## BeHg2S3 (space group Cmc21)
HSE06 results
ΔHf: -0.50 eV/atom

## monoclinic Sn₄Si₄CGe₇ (space group Pm), neutral Ge vacancy (site 2 of 7), 32-atom cell, from the pure elements
LDA results
remark: doubtful: it includes the strain energy of another functional's geometry
formation energy E_f: 2.78 eV

## monoclinic CdPbI₄ (space group C2/m), nanosheet, 1 layer
r²SCAN+D3(BJ) results
conduction band minimum below the vacuum level: 3.71 eV

## monoclinic Mg₂HgCdSSe₃ (space group Cm)
PBEsol results
V/N: 26.5 Å³ per atom

## monoclinic Ba₂SiTe₄ (space group P2₁/m)
PET-OMat-S (machine-learned potential) results
ΔHf: -1.07 eV/atom

## orthorhombic AlAu (010) (space group Pnma), 3.5 Å film
HSE06 results
calculated VBM–CBM gap: 0.00 eV
expt.: bulk AlAu (monoclinic B31, P21/m): band gap 0 eV (metallic, no gap)

## HfCoGe (space group P-62c), Mn substituting for Co (next to 6 Ge and 3 Hf), 1 in 12
LDA results
remark: doubtful
total spin magnetic moment of the cell: 1.056 μ_B

## Pd3Cd (space group P63/mmc)
r²SCAN results
V/N: 15.9 Å³ per atom

## monoclinic GaPtLa₂ (100) (space group P2₁/m), 17.1 Å film
HSE06 results
workfunction: 3.13 eV

## monoclinic Ge₂SbS₃ (space group P2₁/m), nanosheet, 2 layers
r²SCAN+rVV10 results
average nearest-neighbor distance ⟨dNN⟩: 2.397 Å
height difference Δz between the highest and lowest atoms: 10.76 Å
average interlayer spacing: 6.040 Å

## monoclinic Au₂Ba₃Ge₄ (space group C2/m)
r²SCAN results
DOS within ~0.4 eV of EF: 0.468 states/eV per atom

## orthorhombic FeRuSi (space group Cmcm)
rVV10+SOC results
total magnetic moment per atom: 0.62 μ_B/atom